DFT results

Ge2HgO5 [P-1] / PBEsol+D3(BJ) (remark: doubtful: it includes the strain energy of another functional's geometry) / formation energy -1.40 eV atom⁻¹
Al4IrNi2Ru [Pmm2] / DFT (PBEsol) / formation energy -0.75 eV atom⁻¹
C2Mo3 [Cmcm] / SevenNet-0 (machine-learned potential) / formation energy -0.15 eV atom⁻¹ [measured: C2Mo3 (phase not stated): formation enthalpy -64 kJ/mol]
MgNb2O5 [Cmcm] / hybrid DFT (HSE06) / formation energy -2.66 eV atom⁻¹
Ge2Mo5Ti [P-4m2] / DFT (LDA) (remark: doubtful: it includes the strain energy of another functional's geometry) / formation energy -0.31 eV atom⁻¹
Al4NiTi [F222] / vdW-DF (remark: doubtful: it includes the strain energy of another functional's geometry) / formation energy -0.24 eV atom⁻¹
Co2CuIn4 [C2/m] / DFT (r2SCAN) / formation energy 0.20 eV atom⁻¹
GePu [Pnma] / DFT (LDA) / formation energy -0.49 eV atom⁻¹
Co4CuNi [P-6] / DFT (r2SCAN) / formation energy 0.05 eV atom⁻¹
Cd3Ge5Se2Te6 [Cm] / DFT (r2SCAN) (remark: doubtful: it includes the strain energy of another functional's geometry) / formation energy -0.19 eV atom⁻¹
HfNZr2 [Immm] / DFT (PBEsol) / formation energy -1.04 eV atom⁻¹
Fe7Ga3 [C2/m] / DFT (PBEsol) / formation energy -0.13 eV atom⁻¹
As2Sc3Se [P6_3/mmc] / DFT (r2SCAN) / formation energy -1.74 eV atom⁻¹
Co6SeSnTe [I4mm], ferromagnetically ordered / DFT (PBEsol) / formation energy -0.03 eV atom⁻¹
CdF6LiRb2 [Fm-3m] / DFT (LDA) / formation energy -2.55 eV atom⁻¹
RuNi12Ga3 [P4/mmm] / DFT (PBEsol) / formation energy -0.22 eV atom⁻¹